Crystal, Symmetry, System, Theory, Cell length a [Å], Lattice parameter b [Å], Lattice parameter c [Å], Volumetric mass density [g/cm3], Average nearest-neighbor distance [Å], Minimum distance from Si to its nearest neighbors [Å]
Ti2PtNiSi4, Pm, +0.8% biaxial strain in the (001) plane, DFT-PBE, 5.460, 3.695, 5.964, 6.374, 2.417, 2.303